DFT results

At the PET-MAD-S 1.6 (machine-learned potential) level, Ag<sub>2</sub>CdTl (Pmm2) (ε_[100] = -1%, uniaxial) shows an energy relative to the unstrained cell of 0.261 meV/atom and a uniaxial stress, positive in tension of -0.416 GPa.
At the PBE+U level, Li5Mn2Fe5O12 (C2) shows a volume of 9.5 Å³ per atom.
At the PBE level, rock-salt yttrium(III) phosphide (Fm-3m) shows a density of states within about 0.2 eV of the Fermi level of 0.107 states/eV per atom, a Drude plasma energy (mean over directions) of 2.227 eV and a resistivity times mean free path, ρλ (mean over directions) of 65.44 10⁻¹⁶ Ω m².
At the PBE level, Co<sub>4</sub>NiSi<sub>10</sub> (Immm) (+5.4% [100]/[001] shear strain) shows a density of states within about 0.4 eV of the Fermi level of 0.280 states/eV per atom, an energy relative to the unstrained cell of 5.461 meV/atom and a shear stress of 2.547 GPa.
According to r2SCAN, Al<sub>5</sub>PAs<sub>2</sub>Sb<sub>2</sub> (R3m) (lattice parameters set to Ga<sub>5</sub>PAs<sub>2</sub>Sb<sub>2</sub> values) has a mean distance to the nearest neighbour of 2.478 Å and a mean distance from the Al site to its 4 nearest neighbours of 2.522 Å.
At the PBE level, L12 MnNi<sub>3</sub> (Pm-3m) (-2.25% biaxial strain parallel to (001)) shows a density of 8.644 g/cm³, a mean distance to the nearest neighbour of 2.465 Å, a shortest distance from Ni to its first shell of neighbours of 2.465 Å, a longest distance from Ni to its first shell of neighbours of 2.524 Å and a strain normal to the (001) plane of 2.421 %.
At the PBE level, PbSnZr<sub>2</sub>O<sub>6</sub> (P4/mmm) shows a lattice constant a of 4.180 Å, a lattice constant c of 8.361 Å, a density of 6.869 g/cm³ and a mean distance to the nearest neighbour of 2.261 Å.
At the PET-OMAD-S (machine-learned potential) level, Ca<sub>5</sub>CdO<sub>6</sub> (Cm) (ε_[100] = -1.5%, uniaxial) shows a volume of 15.8 Å³ per atom.
According to LDA, ordered InP<sub>0.5</sub>As<sub>0.5</sub> (P-4m2) has a lowest optical phonon at the zone centre (negative if imaginary) of 56.28 cm⁻¹.
According to rVV10, molybdomenite (lead(II) selenite) (-1.6% biaxial strain parallel to (001)) has a longest distance from Se to its first shell of neighbours of 1.749 Å and a strain normal to the (001) plane of 1.207 %.
At the HSE06 level, ZrSeTe (P6<sub>3</sub>mc) (lattice parameters set to MoSeTe values) shows a calculated band gap of 0.00 eV.
At the PBE level, CoAl<sub>2</sub>Cu (P-6m2) shows a density of states within about 0.2 eV of the Fermi level of 0.547 states/eV per atom, a mean Fermi velocity of 4.172 10⁵ m/s, a spin polarisation near the Fermi level of -24.40 % and a largest spin moment on one atom of 0.484 μB.
According to HSE06@PBE, a sheet of BiAsSe2Te has a calculated band gap of 1.38 eV.
According to PBEsol, ordered PtGe<sub>0.5</sub>Si<sub>0.5</sub> (Pmc2<sub>1</sub>) has a lattice constant a of 3.652 Å, a lattice constant b of 6.030 Å, a lattice constant c of 5.662 Å, a density of 13.07 g/cm³, a mean distance to the nearest neighbour of 2.441 Å and a shortest distance from Si to its first shell of neighbours of 2.404 Å.
At the PBEsol level, wurtzite CdSe (P63mc) (-0.8% biaxial strain in the (0001) plane) shows an energy relative to the unstrained cell of 1.089 meV/atom and a mean in-plane stress, positive in tension of -0.669 GPa.
At the PET-OMAD-S+D3(BJ) (machine-learned potential) level, epsilon-indium(II) selenide (P-6m2) (+2% biaxial (0001) strain at constant perpendicular cell length) shows a lowest optical phonon at the zone centre (negative if imaginary) of 21.21 cm⁻¹.